Simulation summary

When O-site Cl in antiperovskite Ca₃SnO in Pm3̄m (on 1 of 7 sublattice sites) is calculated with LDA (remark: doubtful: it includes the strain energy of another functional's geometry), the energy of substitution is 4.1 eV.
When Zr-site Ti (12-fold site) in Zr₃Ni₄Si₄ in Immm (on 1 of 9 sublattice sites) is calculated with r2SCAN+rVV10, the energy of substitution is 0.5 eV.
When Si substituting for Bi in Ag4SnBi in F-43m (1 in 4) is calculated with PBEsol (remark: doubtful), the energy of substitution is 1.0 eV.
We ran HSE06 on Rh substituting for Co in Zr3Co2PtAl3 in P-62m (1 in 6) (remark: doubtful: it relaxed to a cell whose proportions differ from the given one's by over 8%) and found that its energy of substitution is -1.9 eV.
We ran LDA on Sn-site Ga (site 2 of 4) in Sn₄GeSi₇ in P1 (on 1 of 12 sublattice sites) (remark: doubtful: it includes the strain energy of another functional's geometry) and found that its energy of substitution is -0.3 eV.
When Al-site Sn (site 1 of 3) in AgAl₅ in P4/mmm (on 1 of 20 sublattice sites) is calculated with r2SCAN-L (remark: doubtful: it includes the strain energy of another functional's geometry), the energy of substitution is 1.0 eV.
We ran r2SCAN+rVV10 on Te-site Re (site 1 of 3) in monoclinic As₂Te₃ (on 1 of 18 sublattice sites) (remark: doubtful) and found that its energy of substitution is 2.7 eV.
When O-site N in Sr₂CuO₂Cl in R3̄m (on 1 of 8 sublattice sites) is calculated with SevenNet-l3i5+D3(BJ) (machine-learned potential), the energy of substitution is 4.3 eV.
When Cu-site Sb in NaTl₃Cu₄Te₂O₁₂ in C2/m (on 1 of 8 sublattice sites) is calculated with HSE06 (remark: not the ground state; doubtful: it includes the strain energy of another functional's geometry), the energy of substitution is 1.3 eV.
We ran PET-OMat-S (machine-learned potential) on S substituting for P in Ba4Au2AsP in P2/m (1 in 4) and found that its energy of substitution is -2.1 eV.
When Se-site Cl in Zn₇S₄Se₃ in R3 (on 1 of 6 sublattice sites) is calculated with PET-OMat-S+D3(BJ) (machine-learned potential), the energy of substitution is 0.3 eV.
When In-site Hg in LaNi₂In in Pmma (on 1 of 8 sublattice sites) is calculated with r2SCAN, the energy of substitution is 0.2 eV.